According to PET-OMat-S (machine-learned potential), Ba4MgZn3Ge4 in I-42m, No. 121 has a lowest Γ-point phonon frequency excluding acoustic modes (imaginary reported as negative) of 58.05 cm^-1.

At the HSE06 hybrid DFT level, CsK4H5 in C2/m, No. 12 (-1.5% (001) biaxial strain) shows a computed direct gap Eg,dir of 3.981 eV.

According to WC, GaAl5N5P in P3m1, No. 156 (+1% (0001) biaxial strain) has a mean density of states in a window of roughly ±0.4 eV centred on EF of 0.081 states/eV per atom.

At the DFT (PBEsol) level, CaPt2B2C in I4/mmm, No. 139 (keeping the SrPt2B2C lattice) shows a ρ0λ along c of 27.14 10⁻¹⁶ Ω m².

According to PBEsol0+SOC, Si5GeSn4 in I-4m2, No. 119 has a cell volume per atom of 25.3 Å³/atom.

At the r2SCAN meta-GGA level, RbNaLi2Te2 in P4mm, No. 99 (remark: doubtful) shows a harmonic average of the effective mass of holes over crystal directions of 0.824 m0.

According to HSE03, TaZr3CN3 in Pmm2, No. 25 (keeping the HfZr3CN3 lattice) has a computed Eg of 0.00 eV.

At the DFT (PBEsol) level, stannite Ag2CdSnSe4 shows a formation enthalpy of -0.29 eV/atom. Experiment gives Ag2CdSnSe4 (orthorhombic, Cmc21) a formation enthalpy of -300.8 kJ/mol (298 K, EMF).